First-principles data

We ran DFT (r2SCAN) on tetragonal Ni2Pt3 (space group P4/m, #83) and found that its max. atomic moment is 0.98 μ_B, its Js is 0.49 T, its magnitude of the spin polarization at the Fermi level is 60 % and its FM stabilisation energy against the most favourable competing order is 33 meV per magnetic atom.

When CoNi2Os2Pt4 (space group I4/mmm) is calculated with DFT (r2SCAN) (remark: the magnetic order is undecided), the max. atomic moment is 2.21 μ_B, the Js is 0.47 T, the magnitude of the spin polarization at the Fermi level is 53 % and the FM stabilisation energy against the most favourable competing order is 2 meV per magnetic atom.

We ran DFT (r2SCAN) on Y3O2 (space group P-3m1) and found that its max. atomic moment is 0.66 μ_B, its Js is 0.00 T, its magnitude of the spin polarization at the Fermi level is 0.00 % and its FM stabilisation energy against the most favourable competing order is -7 meV per magnetic atom.

We ran r2SCAN+U on hexagonal MgNi3O4 (space group P63mc, #186) and found that its max. atomic moment is 1.68 μ_B, its Js is 0.00 T and its FM stabilisation energy against the most favourable competing order is -52.4 meV per magnetic atom.

When Cu12Cd6Sn5MoTe17Se6Br (space group P1) is calculated with r2SCAN+rVV10 (remark: the magnetic order is undecided), the max. atomic moment is 1.98 μ_B, the Js is 0.03 T and the FM stabilisation energy against the most favourable competing order is 0.0 meV per magnetic atom.

When tetragonal SnVW (space group P4/nmm, #129) is calculated with DFT (r2SCAN), the max. atomic moment is 1.39 μ_B, the Js is 0.30 T, the magnitude of the spin polarization at the Fermi level is 1 % and the FM stabilisation energy against the most favourable competing order is 6 meV per magnetic atom.

When tetragonal CaPaSb2 (space group I41/amd, #141) is calculated with DFT (r2SCAN), the max. atomic moment is 1.00 μ_B, the Js is 0.09 T, the magnitude of the spin polarization at the Fermi level is 95 % and the FM stabilisation energy against the most favourable competing order is 46.8 meV per magnetic atom.

When Ti3V2Ge3 (space group P63/mcm) is calculated with DFT (r2SCAN), the max. atomic moment is 1.10 μ_B, the Js is 0.00 T, the magnitude of the spin polarization at the Fermi level is 0.00 % and the FM stabilisation energy against the most favourable competing order is -51 meV per magnetic atom.

We ran DFT (r2SCAN) on hexagonal Bi2Hf3OsTi3 (space group P-62m, #189) and found that its max. atomic moment is 0.65 μ_B, its Js is 0.00 T, its magnitude of the spin polarization at the Fermi level is 0.00 % and its FM stabilisation energy against the most favourable competing order is -12 meV per magnetic atom.

When tetragonal Co4Mn2NbSb4 (space group P4/mmm, #123) is calculated with DFT (r2SCAN), the max. atomic moment is 4.00 μ_B, the Js is 0.63 T, the magnitude of the spin polarization at the Fermi level is 27 % and the FM stabilisation energy against the most favourable competing order is 30 meV per magnetic atom.

When orthorhombic Al17C18CoZr36 (space group Amm2, #38) is calculated with DFT (r2SCAN) (remark: the magnetic order is undecided), the max. atomic moment is 1.69 μ_B, the Js is 0.01 T and the magnitude of the spin polarization at the Fermi level is 1 %.

We ran r2SCAN+U+rVV10 on Cu17O18 (space group P-1) and found that its max. atomic moment is 0.64 μ_B, its Js is 0.00 T, its magnitude of the spin polarization at the Fermi level is 0.00 % and its FM stabilisation energy against the most favourable competing order is -34 meV per magnetic atom.

When orthorhombic AgHg3Nd2 (space group Fmmm, #69) is calculated with DFT (r2SCAN) (remark: 4f moments left out; the magnetic order is undecided), the max. atomic moment is 0.09 μ_B, the Js is 0.02 T, the magnitude of the spin polarization at the Fermi level is 17 % and the FM stabilisation energy against the most favourable competing order is 1 meV per magnetic atom.

When monoclinic Al2Cu7O10 (space group C2/m, #12) is calculated with r2SCANh, the max. atomic moment is 0.69 μ_B, the Js is 0.06 T and the FM stabilisation energy against the most favourable competing order is -24 meV per magnetic atom.

When tetragonal Al2B2Fe (space group P4/mbm, #127) is calculated with DFT (r2SCAN) (remark: the magnetic order is undecided), the max. atomic moment is 0.73 μ_B, the Js is 0.00 T, the magnitude of the spin polarization at the Fermi level is 0.00 % and the FM stabilisation energy against the most favourable competing order is -4 meV per magnetic atom.

When NaMnFeO4 (space group Pmmn) is calculated with DFT (r2SCAN) (remark: the magnetic order is undecided), the max. atomic moment is 3.84 μ_B, the Js is 0.00 T and the FM stabilisation energy against the most favourable competing order is -50 meV per magnetic atom.